| compound | theory | remark | result |
|---|---|---|---|
| the reaction NH2NH* → NHNH* + H* on Ni(111) | r2SCAN+rVV10//rev-vdW-DF2 | the same calculation in rev-vdW-DF2 missed its lab check | transition-state energy relative to the adsorbed reactant 1.46 eV |
| the reaction CNH2* → CNH* + H* on Cu(111) | rev-vdW-DF2 | this method missed its lab check | transition-state energy relative to the adsorbed reactant 1.50 eV |
| the reaction BH2Cl* → BHCl* + H* on Rh(211) | rev-vdW-DF2 | this method missed its lab check | transition-state energy relative to the adsorbed reactant 0.05 eV; apparent activation energy relative to the gas-phase reactant -2.47 eV |
| surface dissociation step AlHI$_2$* + * → AlHI* + I* on Al/Sc-terminated Al$_3$Sc(111) | optB88-vdW//rev-vdW-DF2 | the same calculation in rev-vdW-DF2 missed its lab check | transition-state energy relative to the adsorbed reactant 0.11 eV; apparent activation energy relative to the gas-phase reactant -2.11 eV |